First-principles data

Calculations on oxygen vacancy near the GeO2/Ge(001) interface (2-coordinated site (all Ge) in amorphous GeO2, 2.7 Å away from interface 1) with TASK (remark: one site in one model; one charge is only metastable; includes a wider rearrangement of the stack; the carrier is trapped on other atoms nearby; its rebonding leaves an atom further out short of a bond; a charge may be bound only by the small cell; the same calculation in HSE06 missed its lab check) yield a transition level above valence band of Ge (0/-1) of 0.90 eV.
With HSE06, we obtain for interstitial H near the interface of HfO2 on Ge(001) (1.4 Å into the amorphous HfO2 from interface 2, the lower (001) face of Ge against HfO2, bonded to 1 O at charge +1, bonded to 2 Hf at charge -1) (remark: one site in one model; one charge is only metastable; includes a wider rearrangement of the stack; its depth differs with its charge; this method missed its lab check) a transition level above valence band of Ge (+1/-1) of 2.13 eV, a transition level below conduction band of Ge (+1/-1) of -1.46 eV, a transition level above valence band of amorphous HfO2 (+1/-1) of 3.91 eV and a transition level below conduction band of amorphous HfO2 (+1/-1) of 1.65 eV.